First-principles data

Q: What does r2SCAN+rVV10 shifted to the HSE06 gap give for NaCeAgSe₃ [P2₁/m]?
A: The refractive index at 589 nm at 14° to the c axis is 3.08, the refractive index at 589 nm for light polarized at 27° to a is 3.50 and the refractive index nb at 589 nm is 3.58.

Q: What does HSE06 hybrid DFT give for Rb₂YNpSe₄ [P2/m]?
A: The theoretical Eg^dir is 1.60 eV.

Task: estimate the HSE06 hybrid DFT result for Ag₂PuBr₈ [C2/m].
Answer: theoretical Eg^dir 1.65 eV

Q: What does r2SCAN meta-GGA give for Ca2RhIn3 [P63/mmc]?
A: The formation energy is -0.58 eV/atom.

Q: What does r2SCAN meta-GGA give for Sr₃Ir₂Ga₃ [Cmcm]?
A: The formation energy is -0.56 eV/atom.

Task: estimate the r2SCAN meta-GGA result for ScHf₂Rh₅ [Pbam].
Answer: distance between the nearest scandium and rhodium atoms 2.62 Å and distance between the nearest hafnium and rhodium atoms 2.67 Å

Q: What does r2SCAN meta-GGA give for HfTaIr [Pmmn]?
A: The N(EF) is 0.68 per eV per atom.

Q: What does r2SCAN+rVV10 give for CH₃O₃PSn [P2₁/c]?
A: The energy above the convex hull is 0.0 meV atom⁻¹, the crystal binding energy relative to isolated atoms is 4.58 eV/atom, the ρ is 3.19 g/cm^3 and the ΔEf with SOC is -1.214 eV/atom.

Q: What does r2SCAN meta-GGA give for Nb8In [I4/mmm]?
A: The ⟨V_Bader⟩(Nb) is 18.1 Å^3 and the ⟨V_Bader⟩(In) is 21.4 Å^3.

Task: estimate the r2SCAN meta-GGA result for BaPt₂Ge₂ [C2/c].
Answer: ħω_p 2.82 eV, vF,rms 4.63 ×10⁵ m/s, ρ·λ 30.0 ×10⁻¹⁶ Ω m², plasma frequency along the direction where it is lowest 2.46 eV, maximum plasma energy ħω_p 3.04 eV and ρλ along the most favorable axis 26.6 ×10⁻¹⁶ Ω m²

Task: estimate the r2SCAN meta-GGA result for Fe₂NbIn [P4/mmm].
Answer: Vzz(Nb) -1.10 ×10²¹ V/m², niobium electric field gradient (EFG) asymmetry parameter 0.00, magnitude of e²qQ/h at the Nb site 8.53 MHz, highest nuclear quadrupole resonance frequency of niobium 1.42 MHz, Vzz(Fe) 0.56 ×10²¹ V/m² and iron electric field gradient (EFG) asymmetry parameter 0.17

Q: What does r2SCAN+rVV10 give for La6Ge2SbTe3 [C2/m]?
A: The orbital-resolved DOS at EF for La 5d (eV⁻¹ per La atom) is 0.35, the orbital-resolved DOS at EF for La 4f (eV⁻¹ per La atom) is 0.041, the orbital-resolved DOS at EF for Ge 4s (eV⁻¹ per Ge atom) is 0.001, the orbital-resolved DOS at EF for Ge 4p (eV⁻¹ per Ge atom) is 0.085, the orbital-resolved DOS at EF for Sb 5s (eV⁻¹ per Sb atom) is 0.001 and the orbital-resolved DOS at EF for Sb 5p (eV⁻¹ per Sb atom) is 0.057.